compound & system & functional & remark & result \\
\hline
(0001) surface of hexagonal (P-3m1) La2O3 & Δμ$_{w}$ = -1.5 eV relative to an isolated H2O molecule at 0 K, most stable of the terminations sampled & r²SCAN+rVV10 & not checked against measurements & surface energy 0.97 J/m^2; θ$_{H2O}$ 0 H2O per nm² \\
(001) surface of α-PbO2-type (Pbcn) GeO2 & Δμ$_{w}$ = -1.0 eV relative to an isolated H2O molecule at 0 K, most stable of the terminations sampled & r²SCAN+rVV10 & this method missed its lab check & surface energy 1.05 J/m^2 \\